Calculated properties

Crystal  Space group  Method  Remark  Onset of direct absorption at 1 per μm [eV]  Theoretical onset above band gap [eV]  Onset of direct absorption at 10 per μm [eV]  Direct absorption at 589 nm [per μm]  Efficiency of an ideal solar cell 0.5 μm thick by direct absorption [%]
Cs2U3O14Te2  P-1, triclinic  r2SCAN shifted to the HSE06 gap  -  4.17  0.22  4.66  0.00  0.0
ZrCa2O4  Pbam, orthorhombic  r2SCAN shifted to the HSE06 gap  -  5.86  0.39  6.36  0.00  0.0
RbInSe2O6  Pnma, orthorhombic  r2SCAN shifted to the HSE06 gap  -  5.22  0.39  5.77  0.00  0.0
TaAlBa2O6  R-3m, rhombohedral  r2SCAN shifted to the HSE06 gap  -  5.44  0.56  5.87  0.00  0.0
CrLi2O3  C2/c, monoclinic  r2SCAN+U shifted to the HSE06 gap  -  3.63  0.11  4.55  0.00  0.7
Cs2SeBr2Cl4  I4/mmm  r2SCAN+rVV10 shifted to the HSE06 gap  -  3.12  0.40  3.19  0.00  2.8
LiTiO5As  Pnma, orthorhombic  r2SCAN shifted to the HSE06 gap  -  5.44  0.23  6.03  0.00  0.0
BaHgSe2O8  R-3, rhombohedral  r2SCAN shifted to the HSE06 gap  -  4.94  0.97  5.37  0.00  0.0
Al3Ba2O6F  P-1, triclinic  r2SCAN shifted to the HSE06 gap  -  6.74  0.69  7.32  0.00  0.0
HfH2P2O6  P-3m1, trigonal  r2SCAN+rVV10 shifted to the HSE06 gap  -  7.32  0.62  7.59  0.00  0.0
ScHgCsCl6  P312, trigonal  r2SCAN+rVV10 shifted to the HSE06 gap  -  4.13  0.06  4.87  0.00  0.0
Rb3AgS2  R-3c  r2SCAN+rVV10 shifted to the HSE06 gap  -  3.83  0.64  4.21  0.00  0.5
Hg3MnO2F6  P-3m1  r2SCAN+U+rVV10 shifted to the HSE06 gap  -  4.04  0.25  4.21  0.00  0.0
BiO4N  Aem2, orthorhombic  r2SCAN+rVV10 shifted to the HSE06 gap  -  4.41  0.11  4.91  0.00  0.0
DyNa2KCl6  R3, rhombohedral  r2SCAN+rVV10 shifted to the HSE06 gap  4f levels left out  6.97  0.01  7.03  0.00  0.0
AgGaSiSe4  I-4  r2SCAN+rVV10 shifted to the HSE06 gap  -  2.92  0.27  3.28  0.00  5.0
ordered Hg0.5Cd0.5Br2  P-4m2, tetragonal  r2SCAN+rVV10 shifted to the HSE06 gap  -  2.88  0.03  3.61  0.00  5.8
K2WO9P2  C2/c, monoclinic  r2SCAN shifted to the HSE06 gap  -  5.54  0.01  5.64  0.00  0.0
TaCuO3F  P-1, triclinic  r2SCAN shifted to the HSE06 gap  -  4.32  0.10  4.34  0.00  0.0
C8H8Cl2N4Pd  P-1, triclinic  r2SCAN+rVV10 shifted to the HSE06 gap  -  3.86  0.22  4.25  0.00  0.2
C32H26O6  P-1, triclinic  r2SCAN+rVV10 shifted to the HSE06 gap  -  3.01  0.02  3.10  0.00  4.4
AcBaLiO3  Cmcm, orthorhombic  r2SCAN shifted to the HSE06 gap  -  4.93  0.65  5.72  0.00  0.0
C4H12F6N10Si  P-1  r2SCAN+rVV10 shifted to the HSE06 gap  -  5.77  0.30  5.83  0.00  0.0
C17H23Cl2N3O2Zn  P1, triclinic  r2SCAN+rVV10 shifted to the HSE06 gap  -  3.99  0.16  4.15  0.00  0.0